First-principles data

TiPtS2Se2 (space group P-3m1), on the lattice of HfPtS2Se2
functional: HSE12
calculated energy gap: 0.79 eV

In2Ga2AsP2Sb (space group P2), at 0.5 GPa
functional: HSEsol
calculated energy gap: 0.54 eV

NbVCN (space group I41md)
functional: hybrid DFT (HSE06)
calculated energy gap: 0.00 eV

ordered Zn2SbI0.5Br0.5 (space group I-4), same cell size and shape as Zn4As2IBr
functional: hybrid DFT (HSE06)
calculated energy gap: 2.09 eV

CdCu2SiSeTe3 (space group Cm), uniaxial [100] strain of -1%
functional: DFT-PBEsol
calculated energy gap: 0.32 eV

Nb2SnSrO8 (space group C2/m)
functional: DFT-PBEsol
calculated energy gap: 3.94 eV

In2Al2PAs3 (space group R3m), +3.38% shear strain between [1-100] and [11-20]
functional: HISS
calculated energy gap: 1.86 eV

AgCNTe (space group Pnnm)
functional: evGW0@r2SCAN
calculated energy gap: 3.34 eV